Simulation summary

Task: estimate the r²SCAN result for W_Hf in monoclinic hafnium(IV) oxide [P2₁/c, monoclinic] (total spin moment of 1 μB in the +1 charge state and 2 μB in the 0 charge state) (remark: the host also self-traps holes; such energies were too low in their lab check).
Answer: classical (Franck-Condon) emission energy for radiative hole capture at charge 0 1.90 eV and vertical photoionisation energy for hole release from charge state +1 3.70 eV